When Bi2Si2O7 [P21/c] is calculated with r²SCAN, the theoretical density is 6.36 g/cc, the decomposition energy ΔEd (compound minus competing phases) is 42 meV atom⁻¹ and the cohesive energy Ec is 5.32 eV atom⁻¹.
Experimentally, Ce4B2N5 (monoclinic) has a density of 7.03 g/cm³ (calculated from X-ray cell). We ran GGA-PBE on Ce4B2N5 [C2/m] and found that its theoretical density is 7.29 g/cc, its decomposition energy ΔEd (compound minus competing phases) is 4 meV atom⁻¹, its cohesive energy Ec is 6.50 eV atom⁻¹ and its density of states at the Fermi level is 1.00 per eV per atom.
We ran GGA-PBE on chalcopyrite MgSiAs2 [I-42d] and found that its theoretical density is 3.49 g/cc, its decomposition energy ΔEd (compound minus competing phases) is 1 meV atom⁻¹ and its cohesive energy Ec is 3.32 eV atom⁻¹.
When Ti2MoB6 [P6/mmm] is calculated with GGA-PBE, the formation enthalpy is -0.82 eV atom⁻¹.
We ran G₀W₀@r²SCAN on LuHfNbO6 [P312] and found that its smallest direct quasiparticle gap from G0W0 on top of r2SCAN is 5.61 eV and its lowest direct bandgap relative to the fundamental bandgap (one-shot GW from r2SCAN) is 0.11 eV.
We ran r²SCAN+U on LiNi2ScO4 [Cmmm] and found that its atomic volume is 9.5 Å^3/atom.
We ran GGA-PBE on Np2SbO2 [I4/mmm] and found that its net spin moment is 1.40 μB/atom.
We ran GGA-PBE on GdNiCu2 [R-3m] and found that its theoretical density is 9.09 g/cc, its decomposition energy ΔEd (compound minus competing phases) is 36 meV atom⁻¹, its cohesive energy Ec is 4.12 eV atom⁻¹ and its density of states at the Fermi level is 0.61 per eV per atom.
We ran r²SCAN+U fit to orders on CoFeGaO4 [Imma] (transition: Néel) and found that its Weiss temperature θ from a fit to spin-configuration energies is 57 K.
When TlBi [Pm-3m] is calculated with r²SCAN, the theoretical density is 11.13 g/cc, the decomposition energy ΔEd (compound minus competing phases) is 145 meV atom⁻¹, the cohesive energy Ec is 2.06 eV atom⁻¹ and the density of states at the Fermi level is 0.58 per eV per atom.
When La2MnRuGe2 [P4/nmm] is calculated with r²SCAN, the net spin moment is 0.00 μB/atom.
We ran r²SCAN+rVV10 on RbYTe2 [P63/mmc] and found that its calculated VBM–CBM gap is 1.65 eV.